Computed values

Crystal & Space group & Theory & Shear modulus [GPa] & Young's modulus [GPa] & Poisson ratio & Density [g/cm³] & Hydrostatic bulk modulus [GPa] & Universal anisotropy index \\
\hline
Ti2Co4GaGe & R-3m & DFT-r2SCAN & 99.0 & 254 & 0.28 & 8.07 & 195 & 0.48 \\